| Formula | Symmetry | Case | Method | Work function φ [eV] |
|---|---|---|---|---|
| Ti2TaB6 | R-3m | (11-23) face | r2SCAN | 4.53 |
| CaIr2SiAs | P4/nmm | (201) face | r2SCAN | 3.90 |
| HfIn | Cmcm | (010) surface | PBEsol | 4.60 |
| Ti4PbC3 | R-3m | (0001) face | r2SCAN | 4.74 |
| Zr2TaN3 | I4/mmm | (110) face | r2SCAN | 2.39 |
| Ti27S52 | C2 | (001) face | r2SCAN+rVV10 | 5.71 |
| NiPt2Be3 | P-3m1 | (11-20) face | r2SCAN | 5.31 |
| Ta2NbCo3Si3 | Pnma | (021) face, spin-restricted | r2SCAN | 4.61 |
| hafnium diarsenide | Pnma | (210) face | r2SCAN | 4.60 |
| BaPd5 | P6/mmm | (10-10) face | r2SCAN | 2.80 |
| Y3Pt4Al7 | C2/m | (40-1) face | r2SCAN | 3.45 |
| Ti4Ge3Si | P21/m | (100) surface | r2SCAN | 4.03 |
| PtZn3 | Pmmn | (010) face | r2SCAN | 4.75 |
| MgZn3As3 | Imm2 | (100) face | r2SCAN | 5.38 |
| W2MnB4 | Immm | (112) face | r2SCAN | 4.76 |
| CaRh3As2 | C2/m | (11-3) face | r2SCAN | 4.20 |
| Ni5B3 | I4/mcm | (001) surface, no spin | r2SCAN | 5.27 |
| CoMoN2 | P63/mmc | (0001) face | r2SCAN | 3.61 |
| WMo2Ni3Pd3 | Pmmn | (001) face, spin-restricted | r2SCAN | 4.99 |
| TaIrB | Pnma | (011) face | r2SCAN | 5.39 |
| Ti4Ta3GaAlC6 | P2/m | (115) face | r2SCAN | 3.85 |
| BiAsSe | Pnma | (100) face | r2SCAN+rVV10 | 4.40 |
| CoV3N4 | P63/mmc | (10-10) face | r2SCAN | 4.94 |
| In5Te6 | C2/m | (010) face | r2SCAN+rVV10 | 4.50 |
| Ni2As | Cmc21 | (130) face, spin-restricted | r2SCAN | 4.85 |
| TaGaB | Cmcm | (010) face | r2SCAN | 3.76 |
| Ta9Nb2Tl | P4/nmm | (001) face | r2SCAN | 4.01 |
| ZrRuB | P-62m | (20-21) surface | r2SCAN | 3.93 |
| L12 yttrium trialuminide | Pm-3m | (111) face | r2SCAN | 4.11 |
| FeCoGe2 | P21 | (101) face | r2SCAN | 4.82 |
| BeMo2N4 | P63/mmc | (20-23) face | r2SCAN | 5.07 |
| Ni2GeSe | Pmma | (112) face | r2SCAN+rVV10 | 4.78 |